AgAl in I4mm
functional: DFT-LDA
density of states within about 0.4 eV of the Fermi level: 0.359 states/eV per atom